Simulation summary

hexagonal SnTa3S6 [No. 193], conduction-band electrons
functional: r2SCAN with spin–orbit coupling
remark: The undoped crystal's own electrons and holes change the coefficient by 10 μV/K or more up to 10²¹ per cm³ at 300 K, up to 10²¹ at 600 K and up to 10²¹ at 900 K, and the second set's often at heavier doping and lower temperature too. Those values, of which some even have their sign reversed, hang on the overlap, and on giving electrons and holes the same relaxation time. r2SCAN can close a real gap. HSE06 gives these bands no gap
Seebeck coefficient at 300 K (doping 1e+18 per cm³): 12 μV/K
Seebeck coefficient at 300 K (doping 1e+19 per cm³): 12 μV/K
Seebeck coefficient at 300 K (doping 1e+20 per cm³): 12 μV/K
Seebeck coefficient at 300 K (doping 1e+21 per cm³): 15 μV/K